DFT results

When neutral Vac_B in Sc₂NbB₆ in P6/mmm (27-atom host supercell) is calculated with DFT (PBEsol), the density of states within about 0.4 eV of the Fermi level is 0.275 states/eV per atom. When neutral Al_Ni in Ni₃Al in P6₃/mmc (in the nickel-rich limit, using a cell of 24 atoms) is calculated with DFT-LDA (remark: doubtful: it includes the strain energy of another functional's geometry), the defect formation energy is 0.7 eV. We ran rVV10 on NbCr(110) in Pm3̄m (4.3 Å thick film) and found that its surface energy is 2.7 J/m2. We ran GW (G0W0 from r2SCAN) on CoPTe(100) in Pca2₁ (11.6 Å thick film) and found that its calculated smallest direct gap is 0.827 eV.